{"formula": "a-InZnO (In:Zn = 1:3)", "case": "Zn atom (bonded to 4 O; 3.44 Å from the defect) at an O vacancy holding one H (charge -1; as H on metal; the missing O was bonded to 2 In and 2 Zn; nearest metals Zn at 1.8 Å, In at 2.0 Å, In at 2.3 Å, Zn at 2.4 Å and Zn at 3.3 Å)", "xc": "DFT (r2SCAN)", "remark": "such values missed their lab check; a learned potential made the glass; it may ionize in a larger cell; metals trap two of the electrons, and in HSE06 such forms are almost never as stable as charge +1", "⁶⁷Zn C_Q [MHz]": -16.7, "electric field gradient asymmetry parameter": 0.38}
{"formula": "a (111) superlattice of perovskite SrTiO3 and CaZrO3", "case": "3 and 1 cation planes in turn, stress-free", "xc": "HSE06 on r2SCAN+rVV10 geometries", "remark": "not checked against measurements", "energy with respect to 0.75 SrTiO3 + 0.25 CaZrO3 in their perovskite phases [meV per formula unit]": 95.1}